Computed values

SrZrPt2 (space group P4/mmm), (110) surface, 12.0 Å film by HISS => density of electronic states g(E) within roughly 0.2 eV on either side of the Fermi level 0.491 states/eV per atom
tetragonal MgTi$_{2}$Mo (space group #123) by PBEsol => density of electronic states g(E) within roughly 0.2 eV on either side of the Fermi level 1.062 states/eV per atom, mean Fermi velocity ⟨v$_{F}$⟩ 2.591 10⁵ m/s, isotropic shear modulus μ (Hill approximation) 35.96 GPa, isotropic Young's modulus in the Voigt–Reuss–Hill (VRH) scheme 96.07 GPa, C11 205.4 GPa, C12 88.25 GPa
rhombohedral BaPt$_{2}$CuGa$_{4}$ (space group #166) by r2SCAN => density of electronic states g(E) within roughly 0.2 eV on either side of the Fermi level 0.400 states/eV per atom
tetragonal Mn$_{8}$Co (space group #139) by r2SCAN (remark: not the ground state; doubtful: the cells may be in different spin or electronic states, so their differences needn't come from the stated change) => density of electronic states g(E) within roughly 0.2 eV on either side of the Fermi level 1.470 states/eV per atom